Computed values

| formula | symmetry | system | theory | remark | result |
|---|---|---|---|---|---|
| Ni3Bi2Te2 | C2/m | (001) surface, 11.5 Å film | HSE06 hybrid DFT | - | calculated band gap 0.0 eV |
| Au$_4$Pd$_3$Sc$_2$ | #12 | (100) slab, slab thickness = 8.6 Å | GGA-PBEsol | - | work function 3.8 eV |
| Sn$_4$ZrS$_2$Se$_8$ | #156 | $\mathrm{V_{Sn}}^{0}$ defect (site 4 of 4), 45-atom supercell | r²SCAN+D3(BJ) | doubtful: the cell's symmetry or starting geometry may have kept it from a lower structure | mean outward shift of the defect site's first shell of neighbours -0.041 Å; largest shift of a host atom 0.842 Å |
| GaIn$_5$P$_4$As$_2$ | #115 | $\mathrm{Ge_{P}}$ defect (next to 4 In), substituted fraction x = 1/8 | GGA-PBEsol | - | substitution energy 1.3 eV |